PdCu4Sb in F-43m | PBEsol | DOS within ~0.2 eV of EF 0.395 states/eV per atom
Nb4B2SnTe in P-6m2, +1.2% uniaxial strain along [11-20] | PBEsol | DOS within ~0.2 eV of EF 0.406 states/eV per atom | total energy per atom referenced to zero strain 1.077 meV atom⁻¹ | σ_uniaxial (tensile > 0) 1.976 GPa
SrIr2Zn in R-3m | PBEsol | DOS within ~0.2 eV of EF 0.825 states/eV per atom | ⟨vF⟩ 2.524 10⁵ m/s | Voigt–Reuss–Hill shear modulus 36.68 GPa | E_Hill 97.63 GPa | c11 278.3 GPa | c12 110.0 GPa
tetragonal AuCu in No. 141 | HSE06 | DOS within ~0.2 eV of EF 0.235 states/eV per atom | ⟨vF⟩ 13.06 10⁵ m/s
tetragonal LiZn2GaPb in No. 119 | AM05 | DOS within ~0.2 eV of EF 0.338 states/eV per atom
rhombohedral Ti2V3Mn in No. 166 | HSE06 | DOS within ~0.2 eV of EF 0.824 states/eV per atom
hexagonal CaRh3SiGe in No. 187 | r2SCAN | DOS within ~0.2 eV of EF 0.339 states/eV per atom | unscreened plasma energy averaged over polarisation directions 5.114 eV | intraband plasma energy for polarisation parallel to the basal plane 3.009 eV | intraband plasma frequency ωp (E ∥ c) 7.769 eV | direction-averaged resistivity scaling figure of merit (ρ0λ) 14.32 10⁻¹⁶ Ω m² | (ρλ)_ab 32.96 10⁻¹⁶ Ω m²
trigonal NiPS in No. 156 | MS2 | DOS within ~0.2 eV of EF 0.342 states/eV per atom | ⟨vF⟩ 6.704 10⁵ m/s
B19 TiNi | PBEsol | DOS within ~0.2 eV of EF 1.073 states/eV per atom | ⟨vF⟩ 2.791 10⁵ m/s
C54-TiSi2, (001) biaxial strain, ε = -1.2% | r2SCAN | DOS within ~0.2 eV of EF 0.343 states/eV per atom | total energy per atom referenced to zero strain 4.334 meV atom⁻¹ | half-trace of the in-plane stress tensor (compression negative) -4.417 GPa
tetragonal Nb8Hf in No. 139 | HSE06 | DOS within ~0.2 eV of EF 1.106 states/eV per atom
orthorhombic La2NiZnSi2 in No. 25 | HISS | DOS within ~0.2 eV of EF 0.425 states/eV per atom
Ag2Cu3Al2 in C2/m, -1% uniaxial strain along [001] | vdW-DF | DOS within ~0.2 eV of EF 0.269 states/eV per atom | total energy per atom referenced to zero strain 0.325 meV atom⁻¹ | σ_uniaxial (tensile > 0) -0.209 GPa
2H-NbSe2 in No. 194, shear strain of +1.5% between the [1-100] and [0001] directions | HSE06+D3(BJ) | DOS within ~0.2 eV of EF 0.732 states/eV per atom | total energy per atom referenced to zero strain 0.178 meV atom⁻¹ | σ_shear 0.177 GPa
hexagonal CaAuSi in No. 187, with the lattice vectors of SrAuSi | PBEsol | DOS within ~0.2 eV of EF 0.475 states/eV per atom | ⟨vF⟩ 6.489 10⁵ m/s | unscreened plasma energy averaged over polarisation directions 5.172 eV | intraband plasma energy for polarisation parallel to the basal plane 5.918 eV | intraband plasma frequency ωp (E ∥ c) 3.195 eV | direction-averaged resistivity scaling figure of merit (ρ0λ) 14.77 10⁻¹⁶ Ω m²
tetragonal ZrMoZn6 in No. 123 | HISS | DOS within ~0.2 eV of EF 0.438 states/eV per atom
NbWSSe3 in P3m1, +1.6% biaxial strain in the (0001) plane, other dimensions held | r2SCAN+D3(BJ) | DOS within ~0.2 eV of EF 0.522 states/eV per atom | total energy per atom referenced to zero strain 7.594 meV atom⁻¹ | half-trace of the in-plane stress tensor (compression negative) 3.582 GPa
orthorhombic CuSiSO2 in No. 26, external pressure of 4 GPa | PBEsol | DOS within ~0.2 eV of EF 0.286 states/eV per atom | near-EF spin polarization -70.77 % | highest spin moment of any atom 0.254 μ_B
orthorhombic YPd in No. 63 | HSE06 | DOS within ~0.2 eV of EF 0.532 states/eV per atom | ⟨vF⟩ 5.632 10⁵ m/s
rhombohedral LiCdAs in No. 166 | BEEF-vdW | DOS within ~0.2 eV of EF 0.027 states/eV per atom
tetragonal Sr2TaO4 in No. 139, external pressure of 2 GPa | TM | DOS within ~0.2 eV of EF 0.365 states/eV per atom
Pt2ZnGa2 in P-3m1 | MS0 | DOS within ~0.2 eV of EF 0.285 states/eV per atom
tetragonal MoIr2Al in No. 123, with the lattice vectors of MoNi2Al | WC | DOS within ~0.2 eV of EF 0.328 states/eV per atom | ⟨vF⟩ 6.615 10⁵ m/s
Ba2ZnCuAl6 in R-3m | LDA | DOS within ~0.2 eV of EF 0.517 states/eV per atom
trigonal V2Fe in No. 164, external pressure of 5 GPa | LDA | DOS within ~0.2 eV of EF 0.596 states/eV per atom
tetragonal CaPdAuAg in No. 119 | r2SCAN | DOS within ~0.2 eV of EF 0.252 states/eV per atom | ⟨vF⟩ 9.157 10⁵ m/s | unscreened plasma energy averaged over polarisation directions 5.529 eV | intraband plasma energy for polarisation parallel to the basal plane 5.422 eV | intraband plasma frequency ωp (E ∥ c) 5.738 eV | direction-averaged resistivity scaling figure of merit (ρ0λ) 15.29 10⁻¹⁶ Ω m²
cubic Mg6Ga2N in No. 225 | r2SCAN-L | DOS within ~0.2 eV of EF 0.433 states/eV per atom
tetragonal CaTaIr in No. 129 | rev-vdW-DF2 | DOS within ~0.2 eV of EF 0.657 states/eV per atom
tetragonal Zn5Cu4 in No. 139, external pressure of 8 GPa | LDA | DOS within ~0.2 eV of EF 0.204 states/eV per atom
CoNiGe4 in R-3m, at 7.5 GPa | PBEsol | DOS within ~0.2 eV of EF 0.291 states/eV per atom
tetragonal LaPdSi in No. 109, uniaxial [110] strain of +2.25%, laterally clamped | OFR2 | DOS within ~0.2 eV of EF 0.622 states/eV per atom | total energy per atom referenced to zero strain 4.356 meV atom⁻¹ | σ_uniaxial (tensile > 0) 2.954 GPa
orthorhombic Zr2ZnIn in No. 47 | LAK | DOS within ~0.2 eV of EF 0.721 states/eV per atom | ⟨vF⟩ 3.369 10⁵ m/s